First-principles data

Task: estimate the r²SCAN result for the AgBaSF (100) surface (P4/nmm) (8.4 Å film).
Answer: ionisation energy 4.04 eV